DFT results

Calculations on orthorhombic AuSe [Fmmm] with r2SCAN+D4 yield an E_exf of 20.8 meV/Å².